Calculated properties

[DFT (PBEsol)] In₄Ir₂Y₃ [P6̄, No. 174]: density of states within about 0.4 eV of the Fermi level = 0.562 states/eV per atom
[hybrid DFT (HSE06)] Ru₄Cu₄V [I4/mmm, No. 139]: density of states within about 0.4 eV of the Fermi level = 0.611 states/eV per atom